Crystal; Space group; System; Method; Remark; Result
methylated amorphous SiO2 with 2.8 Si-CH3/nm² and 1.4 OH/nm² (model of SiOCH); -; (tert-butylimido)tris(dimethylamido)tantalum adsorbed, simulation cell cross-section 1.45 nm²; transition-state theory on r2SCAN+rVV10; "not checked against measurements; one patch of a glass that a learned potential made; the slab may have a lower form"; "Arrhenius activation energy of molecular desorption at 250 °C 0.95 eV; log10 of the pre-exponential for desorption of the adsorbed molecule without reaction, in s⁻¹, at 250 °C 22.0; base-10 logarithm of the rate constant for desorption of the intact molecule in s⁻¹ at 150 °C 10.7; base-10 logarithm of the rate constant for desorption of the intact molecule in s⁻¹ at 250 °C 12.9"
rupture of the Ge–H bond of the Ge model cluster Ge(GeH3)(OH)2–H by HF(aq); -; 3 additional explicit water molecules, 1 M etchant, associative mechanism; PBE0-D3(BJ)/SMD//B3LYP-D4; "this method missed its lab check; in ωB97M-V/SMD it lies below a neighboring minimum, so is no barrier from that side"; ΔG(separated reactants → TS1) for Ge-F formation with 2 H transfers at 25 °C 52.5 kJ/mol
the gas-phase ligand exchange SiH2Cl2 + Zn(C2H5)2 → SiH2ClCH2CH3 + Zn(C2H5)Cl; -; -; transition-state theory with Eckart tunneling on ωB97M-V//ωB97X-D3(BJ); not checked against measurements; "log10 of the reaction efficiency k/k_coll at 100 °C in the high-pressure limit -17.2; log10 of the reaction efficiency k/k_coll at 200 °C in the high-pressure limit -14.8; log10 of the reaction efficiency k/k_coll at 300 °C in the high-pressure limit -13.3; log10 of the reaction efficiency k/k_coll at 400 °C in the high-pressure limit -12.1"
gaseous MoOI2; -; -; r2SCAN-D4//ωB97X-D3(BJ); the singlet is spin-contaminated, so the true gap may be twice this; spin-state splitting (singlet minus triplet) 24.1 kJ/mol
baddeleyite-type hafnium dioxide; -; Si–Si complex (SiHf–SiHf), charge 0, C1 symmetry, local vibrational mode: the 2nd highest of 2, mainly a stretch of O-Si; HSE06 at r2SCAN's lattice; "its lab check passed, but had no case like this; may lie within the host's longitudinal optical band"; harmonic vibrational frequency 873 cm⁻¹
SiClF on the Mo/Si-terminated (110) surface of tetragonal MoSi2; -; -; optB88-vdW//rev-vdW-DF2; the same calculation in rev-vdW-DF2 missed its lab check; energy of formation from HF(g), SiH4(g), HCl(g) and H2(g) -2.92 eV
pair of Mg and Hf atoms, each substituting for Ga, at the 180° domain wall on the (10-10) plane of wurtzite GaN; -; IDB* zigzag inversion boundary, net charge 0 on the defect, crystal coordinates (0.333, 0.667, 0) and (-0.333, 0.333, -0.5) in the non-polar parent cell, defect density on the wall 1 per 99 Å², wall moving as a whole flat front; r2SCAN+rVV10; not checked against measurements; "Ea for domain-wall motion past the defect (overall, easy direction) 3.545 eV; overall migration barrier of the domain wall past the defect in the harder direction 3.582 eV; clean-wall barrier for an equal wall area 3.439 eV"
the gas-phase dissociative electron attachment e⁻ + Ge(O)Me2 → Ge(O)Me⁻ + CH3; -; -; r2SCAN-D4//ωB97X-D3(BJ); not checked against measurements; thermodynamic threshold energy at 0 K 0.67 eV
nickel (Ni); Fm-3m; substitutional Ge (Ni site) at the 1/2⟨110⟩ dislocation of edge character, Burgers vector b = 1/2⟨110⟩, ξ = ⟨112⟩, glide on (111), linear defect density of 1 per 8.7 Å; r2SCAN on RPBE geometries; this method missed its lab check; defect–dislocation binding energy, positive for attraction 0.24 eV
amorphous Ga-Zn mixed oxide with a molar Ga-to-Zn ratio of 1:5; -; "O atom (bonded to 4 Zn; 2.81 Å from the defect) at an O vacancy holding two H (charge +2; as one H on metal and a hydroxyl; the missing O was bonded to 4 Zn; nearest metals Zn at 2.1 Å, Zn at 2.2 Å, Zn at 2.3 Å, Zn at 2.8 Å and Zn at 3.7 Å)"; r2SCAN; "such values missed their lab check; a learned potential made the glass"; "oxygen-17 quadrupolar coupling C_Q 2.68 MHz; asymmetry parameter η of the electric field gradient tensor 0.35"
bare W(110); -; "reaction MoOCl4 → MoOCl3* + Cl* at a full inhibitor layer of 3-hexyne (bound by hexyne → C6H9* + ½ H2; 3.4 per nm²), less one molecule per cell,, 1.48 nm² cell, gas at 10 Pa"; transition-state theory on optB88-vdW//r2SCAN+rVV10; "not checked against measurements; from a constrained structure, not a true saddle; its electronic state is in doubt; with estimated vibrations"; decadic logarithm of the reverse reaction rate constant, k in s⁻¹, at 400 °C 12.2
amorphous Al2O3 with 7.2 OH per nm²; -; "C atom (bonded to H and 2 C; one of 5 alike) of intact adsorbed aniline, coverage 0.90 per nm²"; PBEsol ΔSCF on r2SCAN+rVV10 geometries; "not checked against measurements; one small patch, and a learned potential made the glass; the surface is metastable, as it has a lower form"; core-level C 1s binding-energy shift (relative to C bonded to H and 2 C in gaseous aniline, 1.39 and 1.40 Å from its heavy neighbours) 0.25 eV
clean GaN (11-20); -; reaction Sc (adatom) + Ga (top layer) → Sc (top layer) + Ga (adatom) (an adatom's exchange into the top layer), periodic surface cell, 1.14 nm²; r2SCAN+rVV10; -; "zero-point correction to the activation barrier (from an intermediate) -0.01 eV; ZPE correction to the reaction energy 0.02 eV"
bare (111) face of copper; -; "reaction Hf(NMe2)4 → Hf(NMe2)3* + NMe2* (Hf(NMe2)4 = tetrakis(dimethylamido)hafnium) at a full inhibitor layer of iodoethane (bound by EtI → C2H5* + I*; 2.7 per nm²), simulation cell cross-section 1.48 nm²"; r2SCAN+rVV10; "not checked against measurements; the inhibitors move aside, over an unknown barrier"; ΔEr for forming the adsorbed products from the non-interacting reactants 0.13 eV
the reaction AlH2(CH3)* → AlH(CH3)* + H* on Al/Co-terminated CoAl(110); -; -; optB88-vdW//rev-vdW-DF2; the same calculation in rev-vdW-DF2 missed its lab check; "activation energy from the adsorbed reactant 0.01 eV; energy of the activated complex relative to the reactant in the gas phase -3.49 eV"
reaction Al(CH3CH(CH2)CH3)3I* + Cu* → Al(CH3CH(CH2)CH3)2I* + Cu(CH3CH(CH2)CH3)* on Al-terminated θ-CuAl2(001); -; -; harmonic transition-state theory on rev-vdW-DF2; "this method missed its lab check on barriers; the surface itself rearranges; the saddle is only one stage's, and another may be higher; DFT didn't follow the whole path; the saddle is mainly another motion than the bond's breaking"; "log10 k_fwd (s⁻¹ per site, unit coverages) at 200 °C 7.4; log10 k_fwd (s⁻¹ per site, unit coverages) at 300 °C 8.4; log10 k_fwd (s⁻¹ per site, unit coverages) at 400 °C 9.0"
otherwise Cl-covered Si(001)-2×1; -; reaction GeH3C4H9(g) → GeH2C4H9* + H* (dissociative adsorption) at the two atoms of one dimer (bare Si and bare Si), 2.36 nm² cell; HSE06-D3(BJ)//r2SCAN+rVV10; r2SCAN+rVV10 missed its lab check on barriers; "activation barrier relative to the adsorbed state 0.30 eV; TS energy vs. separated reactants -0.94 eV; activation energy of the reverse reaction 1.58 eV; overall reaction barrier, maximum energy rise from any state to a subsequent state 0.30 eV"
bare Cu2O (111) substrate; -; "surface O atom (bonded to H and 3 Cu; 0.1 Å below the adsorbate-free surface's top heavy atom) beside reacted HCl (split into Cl (on Cu) and H (on O)), adsorbed at an areal density of 0.81/nm²"; r2SCAN on r2SCAN+rVV10 geometries; "another termination may be more stable; the surface is metastable, as it has a lower form; includes a rearrangement of the slab; other products may be lower"; "Bader effective charge of oxygen in the ground state -1.23 e; net Bader charge of the core-ionized oxygen atom, core-hole charge included -0.85 e"
gaseous Ta(NEt2); -; name: (diethylamido)tantalum; ωB97X-D3(BJ); -; "Hirshfeld charge on Ta 0.07 e; Hirshfeld charge of the diethylamido group -0.07 e; Hirshfeld spin on Ta 1.94; Hirshfeld spin population on the NEt2 ligand 0.06"
SrNiSn3; I4mm; r2SCAN structure; r2SCAN; -; "Sharvin conductance per unit area through the (001) plane 0.316 ×10¹⁵ S/m²; Sharvin conductance per unit area through the (100) plane 0.394 ×10¹⁵ S/m²; Sharvin conductance per unit area through the (110) plane 0.391 ×10¹⁵ S/m²; Sharvin conductance per unit area through the (101) plane 0.392 ×10¹⁵ S/m²; Sharvin conductance per unit area through the (111) plane 0.392 ×10¹⁵ S/m²"
bare Ru(0001); -; "(cyclopentadienyl)tris(dimethylamido)hafnium adsorbed on a full inhibitor layer of hexanethiol (bound by HexSH → C6H13S* + ½ H2; 5.7 per nm²), 1.57 nm² cell"; r2SCAN+rVV10; -; "shortest distance from the molecule's Hf to an inhibitor's H 3.41 angstrom; vertical position of the precursor's Hf atom relative to the topmost non-hydrogen atom of the unperturbed layer, positive above 4.3 angstrom; net Bader charge of the adsorbed molecule 0.01 e"
single layer of SnS-type SnTe; -; nonpolar phase at the polar phase's lattice constants, under -2% biaxial strain; r2SCAN; not checked against measurements; energy relative to the polar phase 10.75 meV per 4-atom cell
SiCl4 adsorbate on a hydroxylated monoclinic ZrO2(-111) surface with a bridging OH coverage of 4.5 per nm²; -; non-dissociative adsorption, θ = 0.75 nm⁻²; r2SCAN+rVV10; "partly dissociated, with a bond stretched by over 18%; a bond of the surface opens"; "Bader charge on the adsorbate (net, positive for electron loss) 0.06 e; vacuum level shift ΔE_vac due to adsorption 1.03 eV"
amorphous Si3N4 surface with 4.3 NH2 nm⁻² and 4.3 NH nm⁻²; -; "reaction Ru(PhEt)(Et-chd) → Ru(PhEt)* + Et-chd (Ru(PhEt)(Et-chd) = (1-ethyl-1,4-cyclohexadiene)(ethylbenzene)ruthenium) at a full inhibitor layer of butanal (bound by butanal → C4H8O*; 0.9 per nm²), in-plane cell area 1.16 nm², pressure of the gas 10 Pa"; transition-state theory on rev-vdW-DF2//r2SCAN+rVV10; "not checked against measurements; from a constrained structure, not a true saddle; its edge-sharing tetrahedra may be unusually reactive; one patch of a glass that a learned potential made; the slab has a lower form; with estimated vibrations"; "Ea(from adsorbed state, 250 °C) in the Arrhenius rate law 1.73 eV; log10 of the rate constant from the adsorbed state in s⁻¹ at 250 °C -0.7; log10 of the probability of reaction per gas-surface collision at 250 °C -17.2"
gas-phase reaction Ru(hfac)2(CO)2 → Ru(hfac)(CO)2 + hfac; -; hfac: hexafluoroacetylacetonato; ωB97M(2)//PBE0-D3(BJ); not checked against measurements; reaction enthalpy for bond cleavage at 298 K 361.7 kJ/mol
(Li, Ti)-codoped w-GaN with Li on 4.17% and Ti on 8.33% of cation sites; -; zero pressure, one Ga42Ti4Li2N48 SQS; r2SCAN; not checked against measurements; piezoelectric coupling coefficient kt^2 1.6 %
elemental tantalum (Ta); Im-3m; self-supporting film (orientation (100), thickness 0.5 nm), 3 ML thick; PBEsol on rescaled r2SCAN geometries; -; g(EF), electronic density of states per atom at the Fermi level 0.811 states/(eV atom)
180° domain boundary on (11-20) in wurtzite Ga0.625Sc0.375N; -; (11-20) armchair IDB, one 240-site random-alloy cell; r2SCAN on r2SCAN+rVV10 geometries; not checked against measurements; "DW energy 233 mJ/m²; mean areal energy barrier for flat-wall motion over one step 155 mJ/m²"
amorphous Ga2O3; -; "Ga atom (bonded to 4 O; 3.28 Å from the defect) at an O vacancy holding one H (charge -1; as H on metal; the missing O was bonded to 3 Ga; nearest metals Ga at 1.1 Å, Ga at 1.6 Å, Ga at 2.5 Å, Ga at 3.1 Å and Ga at 3.4 Å)"; HSE06 on r2SCAN geometries; "such values missed their lab check; a learned potential made the glass; metals trap two of the electrons, and in HSE06 such forms are almost never as stable as charge +1"; ⁷¹Ga quadrupole coupling constant (C_Q) 23.8 MHz
the gas-phase dissociative electron attachment e⁻ + InH2I → InHI + H⁻; -; -; r2SCAN-D4//ωB97X-D3(BJ); not checked against measurements; thermodynamic threshold energy at 0 K 2.07 eV
amorphous InGaZnO4 (a-InGaZnO4); -; "O atom (bonded to 3 In and 1 Ga; 3.37 Å from the defect) at an O vacancy holding one H (charge +1; as H on metal; the missing O was bonded to 3 In and 1 Ga; nearest metals In at 2.1 Å, In at 2.2 Å, Ga at 2.3 Å, In at 2.3 Å and Ga at 3.3 Å)"; LAK on r2SCAN geometries; "such values missed their lab check; a learned potential made the glass"; oxygen-17 quadrupolar coupling C_Q -1.93 MHz
chlorine adatom layer on the silicon-terminated NbSi2(10-12) surface; -; cell cross-section 1.53 nm^2; r2SCAN+rVV10//rev-vdW-DF2; not checked against measurements; "mean reaction energy per adsorbate for forming the adlayer from Cl2(g), at 0.7 nm⁻² -2.51 eV; mean reaction energy per adsorbate for forming the adlayer from Cl2(g), at 2.6 nm⁻² -2.52 eV; mean reaction energy per adsorbate for forming the adlayer from Cl2(g), at 3.9 nm⁻² -2.48 eV; mean reaction energy per adsorbate for forming the adlayer from Cl2(g), at 5.2 nm⁻² -2.42 eV"